DFT results

O diffusion along the coincidence interface of Rh(111) with Al-terminated α-Al2O3(0001), matched at 3:1 surface cells, rotated by 30°, Al2O3 strained by -2.2% and -2.2%; r²SCAN (remark: this method missed its lab check; an idealized interface; some host atoms leave their sites in the lowest form; the cell's two interfaces act on each other across the thin layer); E(O_i) − E(most stable O state there) 0.00 eV
O diffusion along the coincidence interface of Rh(111) with O-terminated α-quartz SiO2(0001), domain-matched at 13:4 surface unit cells, 13.9° twist, SiO2 carrying strains of -1.5% and -1.5%; GGA-PBEsol (remark: the same calculation in r2SCAN missed its lab check; an idealized interface; some host atoms leave their sites in the lowest form); E(O_i) − E(most stable O state there) 0.00 eV